First-principles data

* Na2SrSnTe4 (I-42m): r2SCAN (remark: without LO-TO splitting) highest-frequency Γ mode without LO–TO splitting 186 cm⁻¹
* cubic GaInZrY (F$\bar{4}$3m): PBEsol (remark: without LO-TO splitting) highest-frequency Γ mode without LO–TO splitting 171 cm⁻¹
* Hf2ZrGa3Al6 (Fmmm), at 6 GPa: HSE06 (remark: without LO-TO splitting) highest-frequency Γ mode without LO–TO splitting 363 cm⁻¹
* hexagonal CuLuSi (P6$_3$mc): PBEsol (remark: without LO-TO splitting) highest-frequency Γ mode without LO–TO splitting 331 cm⁻¹
* rhombohedral GaTa$_2$C (R3m): PBEsol (remark: without LO-TO splitting) highest-frequency Γ mode without LO–TO splitting 678 cm⁻¹
* monoclinic ordered InGaS$_{2.5}$Se$_{0.5}$ (C2), -1.5% uniaxial strain along [100]: r2SCAN (remark: without LO-TO splitting) highest-frequency Γ mode without LO–TO splitting 355 cm⁻¹
* ZrTe2 (P21/m): PET-OMAD-S (machine-learned potential) (remark: without LO-TO splitting) highest-frequency Γ mode without LO–TO splitting 205 cm⁻¹
* tetragonal RbCsTe (P4/nmm): r2SCAN (remark: without LO-TO splitting) highest-frequency Γ mode without LO–TO splitting 81 cm⁻¹
* triclinic ordered AgInSe$_{0.5}$S$_{0.5}$Te (P1): PBEsol (remark: without LO-TO splitting) highest-frequency Γ mode without LO–TO splitting 284 cm⁻¹
* monoclinic CdCu$_2$SiS$_4$ (Pc): PET-OMat-S (machine-learned potential) (remark: without LO-TO splitting) highest-frequency Γ mode without LO–TO splitting 492 cm⁻¹
* rhombohedral Ga$_5$InSb$_6$ (R3): r2SCAN (remark: without LO-TO splitting) highest-frequency Γ mode without LO–TO splitting 221 cm⁻¹
* tetragonal Ga$_2$Zn$_2$Y (I4/mmm): SevenNet-l3i5 (machine-learned potential) (remark: without LO-TO splitting) highest-frequency Γ mode without LO–TO splitting 238 cm⁻¹
* trigonal ordered ScTlS$_{0.5}$Se$_{1.5}$ (P3m1): PBEsol (remark: without LO-TO splitting) highest-frequency Γ mode without LO–TO splitting 310 cm⁻¹
* hexagonal Sn$_5$C (P$\bar{6}$m2): r2SCAN (remark: without LO-TO splitting) highest-frequency Γ mode without LO–TO splitting 518 cm⁻¹
* rock-salt TaC (Fm-3m): MACE-MPA-0 (machine-learned potential) (remark: without LO-TO splitting) highest-frequency Γ mode without LO–TO splitting 448 cm⁻¹
* tetragonal ordered Mg$_{0.2}$Cd$_{0.8}$Te (I$\bar{4}$m2): r2SCAN (remark: without LO-TO splitting) highest-frequency Γ mode without LO–TO splitting 268 cm⁻¹
* RhIn2 (P4/mmm): SevenNet-0 (machine-learned potential) (remark: without LO-TO splitting) highest-frequency Γ mode without LO–TO splitting 180 cm⁻¹
* tetragonal TlKH$_2$Br$_4$ (I422): B3LYP (remark: without LO-TO splitting) highest-frequency Γ mode without LO–TO splitting 739 cm⁻¹
* Pt3Al (Pm-3m), -2.25% uniaxial strain along [111], other dimensions held: MEAM (force field) (remark: without LO-TO splitting) highest-frequency Γ mode without LO–TO splitting 395 cm⁻¹
* monoclinic HfMgSiO$_5$ (Cc): PBEsol (remark: without LO-TO splitting) highest-frequency Γ mode without LO–TO splitting 974 cm⁻¹
* MgHgZn2Se4 (P-4m2), -1.5% biaxial strain in the (001) plane: PET-OMat-S (machine-learned potential) (remark: without LO-TO splitting) highest-frequency Γ mode without LO–TO splitting 313 cm⁻¹
* Cd3Mg3S4Se2 (P3m1): r2SCAN (remark: without LO-TO splitting) highest-frequency Γ mode without LO–TO splitting 383 cm⁻¹
* orthorhombic ordered Ge$_{0.5}$Si$_{0.5}$O$_2$ (Cmmm): r2SCAN (remark: without LO-TO splitting) highest-frequency Γ mode without LO–TO splitting 906 cm⁻¹
* MgB2GeO6 (R-3), +4.5% biaxial strain in the (11-20) plane: PBEsol (remark: without LO-TO splitting) highest-frequency Γ mode without LO–TO splitting 1219 cm⁻¹